First-principles data

At the transition-state theory on rev-vdW-DF2//r2SCAN+rVV10 level, bis(cyclopentadienyl)nickel adsorbed on a-SiO2 with a surface OH coverage of 4.1 per nm² (surface cell area 1.45 nm², p = 10 Pa) (remark: not checked against measurements; one patch of a glass that a learned potential made; the slab has a lower form) shows a lg θeq for molecular adsorption at 250 °C, with no reactions considered of -5.8.

At the transition-state theory on r2SCAN+rVV10 level, tricarbonyl(trimethylenemethane)ruthenium adsorbed on a full inhibitor layer of HCOOH (bound by HCOOH → CHO2* + ½ H2; 6.7 per nm²) on pristine Cu(111) (surface cell area 1.48 nm², p = 10 Pa) (remark: not checked against measurements; with estimated vibrations) shows a lg θeq for molecular adsorption at 250 °C, with no reactions considered of -9.1.

At the transition-state theory on r2SCAN+rVV10 level, H2 adsorbed on TiN(111), with a full layer of O in the places of the next N, and H on one O in three, carrying the product of O-H* + Ru(EtCp)2 → O-Ru(EtCp)* + EtCpH (surface cell area 0.93 nm², p = 10 Pa) (remark: not checked against measurements; the precursor's own reaction is doubtful; the reference surface relaxed to a lower form) shows a lg θeq for molecular adsorption at 250 °C, with no reactions considered of -7.3.

According to transition-state theory on r2SCAN+rVV10, bis(ethylcyclopentadienyl)ruthenium adsorbed on a full inhibitor layer of butanethiol (bound by BuSH → C4H9S* + ½ H2; 5.7 per nm²), less one molecule per cell, on Ru(0001) + (2×2)-O_hcp at θ = 1/4 (surface cell area 1.76 nm², p = 10 Pa) (remark: not checked against measurements; the reference layer relaxed to a lower form; with estimated vibrations) has a lg θeq for molecular adsorption at 250 °C, with no reactions considered of -9.4.

At the transition-state theory on optB88-vdW//r2SCAN+rVV10 level, (cyclopentadienyl)tris(dimethylamido)hafnium adsorbed on Mo(110) + (2×1)-O(3-fold hollow) at θ = 1/2 (surface cell area 1.12 nm², p = 10 Pa) (remark: not checked against measurements; crowded by its periodic images) shows a lg θeq for molecular adsorption at 250 °C, with no reactions considered of -3.8.

At the transition-state theory on optB88-vdW//r2SCAN+rVV10 level, tetrakis(dimethylamido)hafnium adsorbed on a full inhibitor layer of isopropanol (bound by iPrOH + OH* → C3H7O* + H2O; 5.0 per nm²), less one molecule per cell, on a-HfO2 with a surface OH coverage of 6.7 per nm² (surface cell area 1.19 nm², p = 10 Pa) (remark: not checked against measurements; one patch of a glass that a learned potential made; with estimated vibrations) shows a lg θeq for molecular adsorption at 250 °C, with no reactions considered of -7.0.

According to transition-state theory on r2SCAN+rVV10, MoCl5 adsorbed on a full inhibitor layer of pinacolborane (bound by HBpin → BC6H12O2* + ½ H2; 2.7 per nm²), less one molecule per cell, on pristine W(110) (surface cell area 1.48 nm², p = 10 Pa) (remark: not checked against measurements; with estimated vibrations) has a lg θeq for molecular adsorption at 400 °C, with no reactions considered of 0.0.

According to transition-state theory on optB88-vdW//r2SCAN+rVV10, H2 adsorbed on hydroxylated monoclinic ZrO2(-111), with 4.5 bridging OH per nm², carrying the product of O-H* + Ru(dmpd)2 → O-Ru(dmpd)* + Hdmpd (surface cell area 1.33 nm², p = 10 Pa) (remark: not checked against measurements; includes a rearrangement of the surface; the precursor's own reaction is doubtful) has a lg θeq for molecular adsorption at 250 °C, with no reactions considered of -9.0.

At the transition-state theory on optB88-vdW//r2SCAN+rVV10 level, H2 adsorbed on amorphous TiO2 with 4.1 OH per nm², carrying the product of Mo(C6H6)2 → Mo(C6H6)* + C6H6 (1.46 nm² cell, gas at 10 Pa) (remark: not checked against measurements; one patch of a glass that a learned potential made; the precursor's own reaction is doubtful) shows a lg θeq for molecular adsorption at 250 °C, with no reactions considered of -6.0.